DFT results

A boron dopant on a carbon site (next to 2 W) in yttrium tungsten carbide (YWC2) in No. 62 (1 out of 16) was studied in DFT-PBEsol, where its electronic density of states near the Fermi level (within about 0.4 eV) equals 0.323 states/eV per atom.
Within SOGGA, V4SnC2Se(11-20) surface in No. 187 (film thickness 7.7 Å) (remark: doubtful: it includes the strain energy of another functional's geometry) is found to have a specific surface energy of 2.29 J/m^2.
Within PBEsol+DMFT, an atomically thin sheet of TiGeTe6 in No. 12 (1-layer slab) is found to have a largest lasting magnetic moment of any d shell in the paramagnetic regime of 0.036 Bohr magnetons and a largest instantaneous d-shell magnetic moment of 1.571 Bohr magnetons.
Within DFT-HSE06, molybdenum triiodide in No. 59 is found to have a calculated largest spacing between adjacent energy levels near the Fermi level of 2.533 eV, a calculated HOMO-LUMO gap of 2.533 eV and a max. atomic spin moment m_s of 2.311 Bohr magnetons.
A neutral vacancy on the cobalt sublattice in barium cobalt oxide (BaCoO2) in No. 152 (pure-element reservoirs, 36-atom supercell) was studied in DFT-PBEsol, where its formation enthalpy equals -0.22 eV.
intermetallic NiCu2Al(11-20) surface in No. 160 (film thickness 6.5 Å) was studied in DFT-r2SCAN, where its electronic density of states near the Fermi level (within about 0.2 eV) equals 0.557 states/eV per atom.
HfTaNb2S8 in C2/m was studied in DFT-r2SCAN (remark: doubtful: it includes the strain energy of another functional's geometry), where its heat of formation equals -1.34 eV/atom.
intermetallic TiTaMo2 in No. 99 was studied in DFT (LDA) (remark: doubtful: it includes the strain energy of another functional's geometry), where its heat of formation equals -0.08 eV/atom.
Within DFT-r2SCAN, intermetallic Pd3Cu(0001) surface in No. 194 (film thickness 4.4 Å) (remark: doubtful) is found to have an electronic density of states near the Fermi level (within about 0.2 eV) of 1.220 states/eV per atom.
ordered Ba0.8Sr0.2Au(110) surface in No. 123 (film thickness 8.3 Å) was studied in DFT-r2SCAN, where its electronic density of states near the Fermi level (within about 0.2 eV) equals 0.850 states/eV per atom.
Within DFT-PBEsol, a neutral vacancy on the calcium sublattice (next to 9 Ca and 3 La) in intermetallic Ca3La2 in No. 166 (calculated in a cell of 35 atoms) is found to have an electronic density of states near the Fermi level (within about 0.4 eV) of 1.407 states/eV per atom.
Within DFT-HSE06, a neutral vacancy on the hafnium sublattice (site 2 of 3) in ordered Hf2.5Ti0.5CN2 in No. 164 (calculated in a cell of 36 atoms) is found to have an electronic density of states near the Fermi level (within about 0.4 eV) of 0.155 states/eV per atom.
Within BEEF-vdW, intermetallic Y4Rh3Pt in No. 123 is found to have an electronic density of states near the Fermi level (within about 0.4 eV) of 0.506 states/eV per atom.
intermetallic Ta3V3CrGa in No. 146 was studied in DFT-HSE06, where its electronic density of states near the Fermi level (within about 0.4 eV) equals 0.736 states/eV per atom and its excess enthalpy over a mechanical mixture of Pm-3 V6CrGa and Pm-3 Ta6CrGa equals 97.86 meV per atom.
The (001) surface of hafnium niobium carbide (Hf2Nb2C3) in No. 12 (film thickness 16.0 Å) was studied in rev-vdW-DF2, where its electronic density of states near the Fermi level (within about 0.2 eV) equals 0.511 states/eV per atom.
Within DFT-PBEsol, intermetallic CaYZn4 in No. 71 is found to have a frequency of the lowest Γ-point optical mode (negative values denote imaginary frequencies) of -48.31 cm-1.
intermetallic V4W5 in No. 139 was studied in DFT-PBEsol, where its electronic density of states near the Fermi level (within about 0.4 eV) equals 0.764 states/eV per atom, its Voigt–Reuss–Hill shear modulus equals 88.96 GPa, its aggregate Young's modulus Y (VRH) equals 240.2 GPa, its C11 equals 431.8 GPa, its C12 equals 184.4 GPa and its C13 equals 184.2 GPa.
nickel stannate(0001) surface in No. 148 (film thickness 9.2 Å) was studied in WC, where its electron affinity (EA) equals 5.42 eV.
The (10-10) surface of PbSe in P63/mmc (14.6 Å film) was studied in HSE12+SOC, where its valence band maximum below the vacuum level equals 4.95 eV.
Within DFT-r2SCAN, the (100) surface of Nb4WGe3 in I4/mcm (10.0 Å film) is found to have an average nearest-neighbor distance ⟨d_NN⟩ of 2.626 Å, a slab thickness d between the centres of the outermost atoms of 9.161 Å and a minimum distance between any two atoms of 2.560 Å.
The (110) surface of quaternary Heusler MnRhCoSn in F-43m (6.4 Å film) was studied in PBEsol+DMFT, where its largest lasting magnetic moment of any d shell in the paramagnetic regime equals 3.924 Bohr magnetons and its largest instantaneous d-shell magnetic moment equals 4.016 Bohr magnetons.
Within AM05, a neutral vacancy on the gallium sublattice (next to 3 Ru and 6 Sc) in intermetallic ScRuGa in No. 189 (pure-element reservoirs, 27-atom supercell) (remark: doubtful: it includes the strain energy of another functional's geometry) is found to have a formation enthalpy of 2.34 eV.
An indium dopant on a tin site in intermetallic Pd9Ag2Sn in No. 123 (1 out of 4) was studied in BEEF-vdW, where its substitution energy E_sub equals 0.17 eV.
Within DFT-r2SCAN, a neutral vacancy on the nitrogen sublattice in Ta2CN in No. 187 (calculated in a cell of 36 atoms) is found to have an electronic density of states near the Fermi level (within about 0.4 eV) of 0.480 states/eV per atom.